First-principles data

formula	symmetry	functional	remark	result
YNi₄P₂	P4₂/mnm	PBEsol+DMFT at 600 K with a fixed double counting	-	magnetic-ion share of the DMFT DOS at the gap edge where that share is smaller (0 if gapless or if a wide band sets the gap) 0.0 %
cesium perrhenate	I4₁/a	r2SCANh	-	magnetic moment 0.00 Bohr magnetons per atom
Co₃V₂O₇(OH)₂	P-3m1	r2SCAN+U	the magnetic order is undecided	magnetic moment 0.56 Bohr magnetons per atom
Sc₃Te₄	R3m	r2SCAN+rVV10	-	E_f -1.37 eV per atom